Formula	Space group	Case	Functional	Remark	Result	expt.
CoFeB	No. 69	-	PBEsol+DMFT at 600 K with a fixed double counting, paramagnetic	-	band gap of the paramagnetic state from DMFT 0.0 eV; DMFT mass enhancement 2.25; Sommerfeld coefficient γ per formula unit from DMFT 39.9 mJ/(mol K²); largest equal-time local moment ⟨m_z²⟩^(1/2) from dynamical mean-field theory (DMFT) 2.04 Bohr magnetons; largest long-time local moment (z component, paramagnetic DMFT) 1.15 Bohr magnetons	-
ordered Rb0.75Li0.25Pb	Cmcm, no. 63	-	HSE06	-	calculated bandgap 0.55 eV	-
CuPbAsO$_{4}$	No. 2	-	r2SCAN+U	-	magnetic moment 0.00 μB/atom	-
Al$_{2}$Ca$_{5}$Si$_{3}$O$_{14}$	No. 15	-	diffusion Monte Carlo on cohesion (with LDA's fixed nodes)	-	diffusion Monte Carlo cohesive energy 6.13 eV atom⁻¹	-
ZnPbF$_{6}$	No. 148	-	HSE06	-	calculated smallest valence-to-conduction band separation at the same k-point 4.09 eV	-
cubic SrF$_{2}$	No. 225	-	r2SCAN	-	formation energy -4.24 eV atom⁻¹	formation enthalpy -1216.3 kJ/mol (298 K)
Al$_{2}$Co$_{3}$Ge$_{2}$	No. 71	-	r2SCAN	-	magnetic moment 0.18 μB/atom	-
HfWO4	P-1	-	r2SCAN	-	volume 11.6 Å3/atom	-
Fe3Al	Fm-3m	-	r2SCAN	-	maximum atomic magnetic moment μ$_{max}$ 2.64 Bohr magnetons; magnetization 1.79 T; magnitude of the spin polarization at the Fermi level 71 %; energy of the lowest non-ferromagnetic order relative to the ferromagnetic state 121 meV per magnetic atom	ordered moment 2.14 μB (D03, for Fe, the other Fe site, not Fe1), saturation magnetisation 1.4 T
β-TeO$_{3}$	-	-	diffusion Monte Carlo on cohesion (with LDA's fixed nodes)	-	diffusion Monte Carlo cohesive energy 3.23 eV atom⁻¹	-
Zn4O3S	I-42m	-	r2SCAN	-	magnetic moment 0.00 μB/atom	-
zinc-blende BeSe	No. 216	-	AFQMC on cohesion (with the RPA's size correction)	-	AFQMC cohesive energy 4.09 eV atom⁻¹; correlation share of E$_{coh}$ 30 %	cohesive energy 725 kJ/mol (heats of formation)
half-Heusler IrZrAs	No. 216	-	the RPA on the bulk modulus (on r2SCAN's orbitals)	-	bulk modulus in the random-phase approximation 180.8 GPa	-
ZnPt$_{3}$Sm$_{4}$	No. 25	-	PBEsol+DMFT at 600 K with a fixed double counting, paramagnetic	4f levels left out; 4f moments left out	band gap of the paramagnetic state from DMFT 0.0 eV; DMFT mass enhancement 1.00; Sommerfeld coefficient γ per formula unit from DMFT 11.7 mJ/(mol K²); largest equal-time local moment ⟨m_z²⟩^(1/2) from dynamical mean-field theory (DMFT) 0.92 Bohr magnetons; largest long-time local moment (z component, paramagnetic DMFT) 0.00 Bohr magnetons	-
HgBiAs	P3m1	(11-20) surface	r2SCAN+rVV10	-	vacuum work function 4.22 eV	-
SnBe$_{2}$GeP$_{4}$	No. 82	-	r2SCAN	-	bulk modulus 84 GPa	-
MnW$_{3}$B$_{3}$	No. 63	-	r2SCAN	-	theoretical density 14.51 g/cm3; ΔE vs. competing phases 34 meV/atom; E$_{coh}$ 6.91 eV atom⁻¹; DOS at E$_{F}$ 0.41 per eV per atom	-
TiMgF$_{6}$	No. 148	-	r2SCAN	-	theoretical density 2.92 g/cm3; ΔE vs. competing phases -63 meV/atom; E$_{coh}$ 5.22 eV atom⁻¹	-
Ti4O3N	Pm-3m	-	r2SCAN	-	theoretical density 5.44 g/cm3; ΔE vs. competing phases 207 meV/atom; E$_{coh}$ 6.39 eV atom⁻¹; DOS at E$_{F}$ 0.58 per eV per atom	-
Ir$_{10}$FeB$_{3}$	No. 225	-	r2SCAN	-	volume 12.9 Å3/atom	-
Ni2Mn3O8	C2/m	-	r2SCAN+U	-	calculated bandgap 1.83 eV	-
Al$_{4}$Fe$_{3}$Mn	No. 123	-	r2SCAN	-	formation energy -0.26 eV atom⁻¹	-
Ca$_{4}$AsCl$_{5}$	No. 65	-	diffusion Monte Carlo on cohesion (with LDA's fixed nodes)	-	diffusion Monte Carlo cohesive energy 4.10 eV atom⁻¹	-
PtY$_{2}$Si$_{2}$	No. 12	-	r2SCAN	-	magnetic moment 0.10 μB/atom	-
Al$_{2}$InP$_{3}$	No. 9	-	derived from VASP (r2SCAN) and from the RPA on formation and cohesion (on r2SCAN's orbitals)	-	random-phase approximation energy of formation relative to the DFT value -0.022 eV atom⁻¹	-
SrCuBi	P63/mmc	-	derived from the RPA on the volume (on r2SCAN's orbitals)	-	density calculated in the random-phase approximation 7.35 g/cm3	-
TaRuO$_{4}$	No. 109	-	r2SCAN	-	bulk modulus 253 GPa	-
ZnAg$_{2}$GeTe$_{4}$	No. 82	-	r2SCAN	-	elastic shear modulus 17 GPa; E 45 GPa	-
Ti2Si	I4/mcm	(111) surface	r2SCAN	-	surface energy 2.45 J m⁻²	-
HfMnSb2	P-3m1	(01-12) surface	PBEsol	-	vacuum work function 4.43 eV	-
GaFe$_{3}$Si$_{2}$	No. 164	double counting: fixed, bands: pbesol, kelvin: 600	PBEsol+DMFT at 600 K with a fixed double counting, paramagnetic	-	band gap of the paramagnetic state from DMFT 0.0 eV; DMFT mass enhancement 1.33; Sommerfeld coefficient γ per formula unit from DMFT 10.8 mJ/(mol K²); largest long-time local moment (z component, paramagnetic DMFT) 0.14 Bohr magnetons; largest equal-time local moment ⟨m_z²⟩^(1/2) from dynamical mean-field theory (DMFT) 1.60 Bohr magnetons	-
YCoGa3Ge	I4mm	-	r2SCAN+DMFT at 600 K with a fixed double counting, paramagnetic	-	band gap of the paramagnetic state from DMFT 0.0 eV; DMFT mass enhancement 1.11; instantaneous on-site magnetic moment m$_{inst}$ (DMFT) 1.359 Bohr magnetons; long-lived local magnetic moment (DMFT) 0.08 Bohr magnetons	-